First-principles data

compound; space group; case; theory; remark; result
Na2LiPSe4; I-4; (100) surface, 10.7 Å film; DFT-HSE06; -; computed energy band gap 2.6 eV
CaPbTi2O6; No. 38; -; DFT-PBEsol; -; "computed maximum gap around the Fermi energy 2.220 eV; computed electronic gap between occupied and empty levels 2.220 eV"
Sr2Pt4Ga3Bi; No. 21; neutral bismuth-on-gallium antisite defect (5-fold site), 30-atom cell, from the pure elements; r²SCAN+SOC; doubtful: it includes the strain energy of another functional's geometry; formation energy 1.2 eV
TaNiRh; No. 5; -; MACE-MPA-0 (machine-learned potential); doubtful; V/N 14 A^3/atom
wolframite-type InNbO4; -; (0 1 0) slab, 5.8 Å film; DFT-HSE06; -; electron affinity 3.5 eV
Pb6S5Te; No. 10; (1 1 0) slab, 11.0 Å film; DFT-r2SCAN; -; surface energy γ 0.4 J m⁻²
RbYbO2; No. 166; sulfur on the oxygen site, 1 in 14; DFT-HSE06; -; electronic density of states near the Fermi level (within about 0.4 eV) 0.508 states/eV per atom
Mg6ZnGa; Amm2; Cd substituting for Ga, 1 in 8; DFT-r2SCAN; -; "lattice constant a 4.892 angstrom; b-axis length 6.319 angstrom; lattice parameter c 10.48 angstrom; average of the 12 shortest interatomic distances from the doping site 3.092 angstrom; per-atom volume change ΔV/V0 0.400 %"
Hf5MoFe4; No. 123; (1 1 0) slab, 4.4 Å film; DFT-HSE06; -; electronic density of states near the Fermi level (within about 0.2 eV) 0.696 states/eV per atom
LiMgCl2Br; P21/m; -; rVV10; -; E_f -2.0 eV atom⁻¹
BaCrSn2F8; No. 2; copper on the tin site, 1 in 6; r²SCAN+rVV10; -; "average of the 6 shortest interatomic distances from the doping site 2.373 angstrom; per-atom volume change ΔV/V0 -0.499 %"
enargite-type Cu3PSe4; -; molybdenum on the phosphorus site, 1 in 4; DFT (LDA); -; "net μ_spin per cell 0.926 Bohr magnetons; maximum site-projected spin moment 0.596 Bohr magnetons"
Ta4Nb3V; No. 123; neutral niobium-on-vanadium antisite defect, 32-atom cell, from the pure elements; DFT-HSE06; doubtful: it includes the strain energy of another functional's geometry; formation energy 0.0 eV
HgAsP; No. 160; (11-20) slab, 7.0 Å film; v2-sregTM; -; ionisation energy 4.8 eV
WAl; No. 227; (1 1 0) slab, 8.8 Å film; DFT-PBEsol; -; computed energy band gap 0.0 eV
MgYPd2; No. 123; neutral vacant yttrium site, 32-atom cell, from the pure elements; DFT-PBEsol; -; formation energy 2.5 eV
Si2C; No. 119; (1 0 0) slab, 8.1 Å film; r²SCAN+rVV10; doubtful; work function Φ 4.7 eV
MnAuZn2; I-4m2; -; DFT-PBEsol; -; "electronic density of states near the Fermi level (within about 0.2 eV) 0.348 states/eV per atom; mean magnitude of the group velocity on the Fermi surface 7.030 10⁵ m/s; spin polarization near EF -11.84 %; G_Hill 35.95 GPa; isotropic Young's modulus in the Voigt–Reuss–Hill (VRH) scheme 98.60 GPa; elastic stiffness c11 171.4 GPa"
rutile-type SiO2; -; -; r²SCAN+rVV10; -; orientationally averaged effective hole mass (harmonic average) 1.234 m₀
Nb4Si3; No. 139; -; DFT-PBEsol; -; electronic density of states near the Fermi level (within about 0.4 eV) 0.529 states/eV per atom
Pd6Au5Al; No. 71; (0 0 1) slab, 6.2 Å film; DFT-PBEsol; -; work function Φ 5.3 eV
La3Ga3Al; No. 2; -; DFT-PBEsol; -; electronic density of states near the Fermi level (within about 0.4 eV) 0.636 states/eV per atom
Mg4Zn4TeSSe6; No. 8; -; DFT-PBEsol; -; "density 4.211 g/cm3; mean nearest-neighbor separation 2.469 angstrom; lattice constant a 27.01 angstrom; b-axis length 4.102 angstrom; lattice parameter c 7.087 angstrom; β angle of the conventional unit cell 94.81 degrees"
ordered Ge0.5Si0.5C; No. 40; (1 0 0) slab, 13.2 Å film; DFT-HSE06; -; electronic density of states near the Fermi level (within about 0.2 eV) 0.168 states/eV per atom
MoMnFeAl; No. 216; (1 1 0) slab, 6.1 Å film; rev-vdW-DF2; -; magnetization M 0.5 μB per atom
Sr2CuNi3Sb4; No. 21; silver on the nickel site (5-fold site), 1 in 9; DFT-PBEsol; -; electronic density of states near the Fermi level (within about 0.4 eV) 0.468 states/eV per atom
Ta2Si; No. 140; aluminum on the tantalum site, 1 in 16; r²SCAN+SOC; -; electronic density of states near the Fermi level (within about 0.4 eV) 0.475 states/eV per atom
Sc2ZrIn; I4/mmm; (100) surface, 8.8 Å film; DFT-PBEsol; -; work function Φ 3.5 eV
Ba3Sr3Sn2PbGe3; No. 5; -; DFT-r2SCAN; -; "electronic density of states near the Fermi level (within about 0.4 eV) 0.366 states/eV per atom; mixing energy relative to BaSrSnGe and BaSrPbGe in the Amm2 structure 0.181 meV/atom"
Ti5NbCo6; No. 71; -; MACE-MPA-0 (machine-learned potential); -; E_f -0.3 eV atom⁻¹
SrPdBi2O6; No. 146; tellurium on the bismuth site (site 2 of 2), 1 in 8; DFT-r2SCAN; -; "net μ_spin per cell 1 Bohr magnetons; maximum site-projected spin moment 0.666 Bohr magnetons"
ordered Cs0.4Li0.6Br; No. 12; (0 1 0) slab, 6.5 Å film; HISS+SOC; -; computed minimum direct band gap 5.405 eV